Computed values

compound	symmetry	case	method	remark	result	expt.
monoclinic HfO2	P21/c	-	rev-vdW-DF2	on a k-mesh that can miss the band edges	calculated E_gap 4.02 eV	band gap 6.0 eV (monoclinic, approximate)
wurtzite AlN containing 41.7 at.% lutetium relative to total cations	-	σ = 0, single SQS configuration, Al₂₈Lu₂₀N₄₈	r²SCAN	the same calculation in HSE06 missed its lab check	calculated E_gap (counting any defect levels) 3.33 eV	-
anatase TiO2 with 4 Te for Ti in 8 formula units	-	one quasi-random cell, stress-free, space group P1	HSE06 on r2SCAN+rVV10 geometries	not checked against measurements; the anatase cell is partly reconstructed; functionals give different forms of the anatase cell	calculated E_gap 3.83 eV	-
tetragonal P42/nmc ZrO₂	-	epitaxially strained to the (111) plane of the polar phase at +2% biaxial strain, in its own lowest-energy orientation	r²SCAN	not checked against measurements	calculated E_gap 4.56 eV	-
rock salt Al0.75Sc0.25N with Y on 12.5% of the cation sites	-	stress-free, one quasi-random Al30Sc12Y6N48 cell	HSE06 on r2SCAN+rVV10 geometries	this method missed its lab check	calculated E_gap (counting any defect levels) 2.14 eV	-
Gd/Ta co-substituted Pca2₁ ZrO₂ (Gd on 3.12% of cation sites, Ta on 3.12% of cation sites)	-	0 GPa, one Zr₃₀GdTaO₆₄ quasirandom supercell, lowest of the unconstrained ferroelectric switching paths found, 32 formula units	HSE06 on r2SCAN+rVV10 geometries	4f levels left out	calculated E_gap (at the transition state) 5.53 eV	-
lime (calcia)	-	-	r2SCAN+rVV10	this method missed its lab check	calculated E_gap 4.16 eV	band gap 6.9 eV (rocksalt)
180° domain wall on (112̄0) in R3c LiTaO₃	-	Y wall, +2% biaxial strain perpendicular to the polar axis	HSE06 on r2SCAN+rVV10 geometries	not checked against measurements	calculated E_gap (of a single domain, on the supercell's k-mesh) 5.36 eV; calculated E_gap (with the walls, on the supercell's k-mesh) 5.03 eV; ΔE_VBM relative to a single domain 0.06 eV; conduction band edge relative to a single domain's -0.27 eV	-
Zn-doped, O-deficient anatase TiO₂ (1 Zn_Ti + 1 V_O in 12 f.u.)	-	lowest-energy configuration found, relaxed to zero stress, space group Cm	DD-PBE0 on r2SCAN+rVV10 geometries	not checked against measurements	calculated E_gap 4.02 eV	-
monoclinic ZrO₂ (P21/c) alloyed with Sc and Ta at 12.5% and 12.5% of the metal sites, respectively	-	σ = 0, single SQS configuration, Zr₂₄Sc₄Ta₄O₆₄	HSE	not checked against measurements	calculated E_gap (counting any defect levels) 4.98 eV	-
nonpolar layered hexagonal AlN in which the layers are held flat, zinc substitutes for 6.25% of the cations and 2.08% of the nitrogen sites are left empty to compensate	-	σ = 0, single SQS configuration, Al₄₅Zn₃N₄₇	GGA-PBEsol	the same calculation in HSE06 missed its lab check	calculated E_gap (counting any defect levels) 1.15 eV	-
charge-compensated Pb-doped HfO₂, space group Pbcn (No. 60), 6.25% cation-site doping, 3.12% of O sites vacant	-	σ = 0, single SQS configuration, Hf₃₀Pb₂O₆₂	r2SCAN+rVV10	not checked against measurements	calculated E_gap (counting any defect levels) 3.77 eV	-
monoclinic (P21/c) HfO2 with In on 6.25% of the cation sites and compensating vacancies on 1.56% of the O sites	-	clamped to the polar phase's (111) plane at -2% biaxial strain, in its own lowest orientation, one quasi-random Hf30In2O63 cell	r2SCAN+rVV10	not checked against measurements; the monoclinic phase is strongly distorted	calculated E_gap (counting any defect levels) 4.01 eV	-
Sc,Nb:ZrO₂, orthorhombic Pbcn, 12.5% Sc + 12.5% Nb on cation sites	-	σ = 0, single SQS configuration, Zr₂₄Sc₄Nb₄O₆₄	HSE06 on r2SCAN+rVV10 geometries	not checked against measurements	calculated E_gap (counting any defect levels) 5.15 eV	-
Al₀.₇₅Sc₀.₂₅N in the flat-layer P6_3/mmc-type hexagonal structure (planarity imposed), cation sites 6.25% occupied by Zr and 2.08% vacant for charge neutrality	-	σ = 0, single SQS configuration, Al₃₂Sc₁₂Zr₃N₄₈	GGA-PBEsol	the same calculation in HSE06 missed its lab check	calculated E_gap (counting any defect levels) 1.64 eV	-
La-doped m-ZrO₂ (P21/c), 12.5 cat% La, with 3.12% compensating O vacancies	-	σ = 0, single SQS configuration, Zr₂₈La₄O₆₂	HSE	not checked against measurements	calculated E_gap (counting any defect levels) 5.19 eV	-
wurtzite GaN with B on 16.7% of the cation sites	-	stress-free, one quasi-random Ga40B8N48 cell	HSE	this method missed its lab check	calculated E_gap (counting any defect levels) 3.46 eV	-
perovskite SrTiO₃ with 1 Ti substituting for Sr and 1 Sr vacancy per 4 formula units	-	most favorable arrangement found, P1 symmetry, no external stress	HSE06 on r2SCAN+rVV10 geometries	not checked against measurements	calculated E_gap 4.26 eV	-
wurtzite AlN with B on 16.7% of the cation sites and Y on 16.7% of the cation sites	-	stress-free, one quasi-random Al32B8Y8N48 cell	HSE06 on r2SCAN+rVV10 geometries	this method missed its lab check	calculated E_gap (counting any defect levels) 3.48 eV	-
coherent rutile TiO₂/GeO₂ multilayer with periodic (110) stacking	-	1 and 3 cation planes in turn, stress-free, space group Pmmm	HSE06 on r2SCAN+rVV10 geometries	not checked against measurements	calculated E_gap 3.30 eV	-
monolayer GeSe in the SnS structure	-	initially polar structure relaxed at +2% armchair strain and fixed zigzag cell length	GGA-PBEsol	not checked against measurements	calculated E_gap 0.93 eV	-
coherent rutile TiO₂/ZrO₂ multilayer with periodic (001) stacking	-	3 and 1 cation planes in turn, stress-free, space group Imma	LDA	not checked against measurements	calculated E_gap 2.06 eV	-
h-BN-like GaN with 8.33% La substitution on the cation sublattice, layers constrained to be planar	-	ε_xx = ε_yy = -3% referred to the wurtzite phase's (0001) plane, one SQS realization, Ga₄₄La₄N₄₈	r2SCAN+rVV10	the same calculation in HSE06 missed its lab check	calculated E_gap (counting any defect levels) 1.39 eV	-
monoclinic P21/c ZrO₂ doped with 6.25% Ti on the cation sites	-	in-plane lattice fixed to the polar phase's (111) plane at +3% biaxial strain, most stable orientation of this phase, one Zr₃₀Ti₂O₆₄ special quasirandom structure	HSE06 on r2SCAN+rVV10 geometries	not checked against measurements	calculated E_gap (counting any defect levels) 4.81 eV	-